Computed values

crystal  space group  method  Co(II) ⁴T1(F) d–d band energy [eV]  Co²⁺ ⁴A_2 → ⁴T_1(P) transition energy [eV]
wurtzite ZnS  P63mc, no. 186  NEVPT2  0.85  2.37
K2CdO2  Pbcn  NEVPT2  0.87  2.50